First-principles data

hydroxylated wurtzite ZnO(0001) (5.6 bridging OH/nm²), surface O atom (bonded to 2 H and Zn; donating 2 H bonds to F; 0.6 Å above the adsorbate-free surface's top heavy atom) beside reacted NF3 (split into NO (with O from the slab, on O) and 3 × F (on Zn)), 0.92 nm⁻² coverage; PBEsol ΔSCF on r²SCAN+rVV10 geometries (remark: its lab check passed, but had no case like this; the slab has an unscreened polarization field; the slab's own field lowers the top's lines by roughly 0.2 eV against the substrate's; other products may be lower); O 1s BE (vs. E_vac of the adsorbate-free surface, one-point calibration to experiment) 536.29 eV; O 1s binding energy shift relative to the substrate peak 2.77 eV